DFT results

the gas-phase reaction HfCpCl3 + Si(OCH3)(OSiH3)3 → Hf(CH3O)Cl3 + Si(OSiH3)3(cyclo[CHCHCHCHCH]), second reactant: a molecular model of a methoxy group; surface modeled: silica / ωB97X-D3(BJ) / Hf–C bond distance (reacting bond, first reactant): 2.47 Å / MBO(Hf–C) for the reacting bond in the first reactant: 1.82 / Hf partial charge in the first reactant (Hirshfeld scheme): 0.56 e / reacting Si-O bond distance in reactant 2: 1.62 Å / Mayer bond order in reactant 2 of the Si–O bond involved in the reaction: 1.24 / Hirshfeld charge of the reacting Si atom in the second reactant: 0.6 e
the gas-phase reaction Hf(CH3)2Cp2 + cyclo[NHSiH2NHSiH2] → Hf(cyclo[NSiH2NHSiH2])(CH3)2Cp + CpH, second reactant: a molecular model of a silazane ring of two Si; surface modeled: silicon nitride / ωB97X-D3(BJ) / Hf–C bond distance (reacting bond, first reactant): 2.50 Å / MBO(Hf–C) for the reacting bond in the first reactant: 1.67 / Hf partial charge in the first reactant (Hirshfeld scheme): 0.53 e
reactant complex of the gas-phase reaction HfCp2Cl2 + HOSiH2OSiH2OH → Hf(OSiH2OSiH2OH)CpCl2 + CpH, singlet; second reactant: a molecular model of a pair of neighbouring silanols; surface modeled: silica / ωB97X-D3(BJ) / length of the Hf–C bond that is cleaved in the reaction: 2.46 Å / MBO(Hf–C) for the bond broken during the reaction: 1.96 / length of the H–O bond that is cleaved in the reaction: 0.97 Å / MBO(H–O) for the bond broken during the reaction: 0.89 / d(Hf–O) for the bond formed by the reaction: 4.17 Å / Mayer bond order of the Hf–O bond formed in the reaction: 0.03
gaseous HfEt4 / PBE0-D3(BJ) / interatomic distance between the central hafnium atom and the carbon atom of the ligand: 2.208 Å / intrinsic atomic orbital charge on the central Hf: 1.51 e / central-atom Hf charge from Bader charge analysis: 2.26 e
transition state of the gas-phase reaction Hf(CH3O)3Cp + Si(OH)(CH3)(OSiH3)2 → Hf(OSi(CH3)(OSiH3)2)(CH3O)3 + CpH, singlet path; second reactant: a molecular model of a silanol beside a methyl; surface modeled: a low-k organosilicate / ωB97X-D3(BJ) (remark: another of the model's groups binds in the highest saddle, which may lie too low) / length of the Hf-C bond being cleaved: 2.61 Å / Mayer bond order of the scissile hafnium–carbon bond: 0.61 / length of the H-O bond being cleaved: 1.25 Å / Mayer bond order of the scissile hydrogen–oxygen bond: 0.34 / incipient Hf–O bond distance: 2.11 Å / Mayer bond order of the incipient Hf···O bond: 0.60
reactant complex of the gas-phase reaction HfCpCl3 + SiH3NHSiH3 → Hf(N(SiH3)2)Cl3 + CpH, singlet; second reactant: a molecular model of an imide bridge; surface modeled: silicon nitride / ωB97X-D3(BJ) / length of the Hf–C bond that is cleaved in the reaction: 2.47 Å / MBO(Hf–C) for the bond broken during the reaction: 1.91 / length of the H–N bond that is cleaved in the reaction: 1.02 Å / MBO(H–N) for the bond broken during the reaction: 0.88 / d(Hf–N) for the bond formed by the reaction: 2.38 Å / Mayer bond order of the Hf–N bond formed in the reaction: 0.36
gas-phase reaction Hf(MeCp)2(CH3)2 + cyclo[OSiH2OSiH2OSiH2] → Hf(OSiH2OSiH2OSiH2CH3)(MeCp)2(CH3), second reactant: a molecular model of a siloxane ring of three Si; surface modeled: silica / ωB97X-D3(BJ) / d(Hf–C) of the broken bond in the product: 5.37 Å / residual Hf···C Mayer bond order in the product after cleavage of that bond: 0.00 / Hf-O distance in the product (new bond): 1.98 Å / Mayer bond order of the new Hf-O bond in the product: 0.90 / Si-C distance in the product (new bond): 1.86 Å / Mayer bond order of the new Si-C bond in the product: 1.14
gas-phase reaction HfCpCl3 + SiH(NH2)3 → HfHCl3 + Si(NH2)3(cyclo[CHCHCHCHCH]), second reactant: a molecular model of a hydride on nitride; surface modeled: silicon nitride / ωB97X-D3(BJ) / Hf–C bond distance (reacting bond, first reactant): 2.47 Å / MBO(Hf–C) for the reacting bond in the first reactant: 1.82 / Hf partial charge in the first reactant (Hirshfeld scheme): 0.56 e / reacting Si-H bond distance in reactant 2: 1.49 Å / Mayer bond order in reactant 2 of the Si–H bond involved in the reaction: 0.95 / Hirshfeld partial charge on the Si atom of the second reactant: 0.42 e